NbCr2Ga (space group Ama2) by vdW-DF (remark: doubtful: it includes the strain energy of another functional's geometry) -> energy relative to the composition-weighted average of Cr3Ga and Nb3Ga in their Pm-3n forms 59.62 meV/atom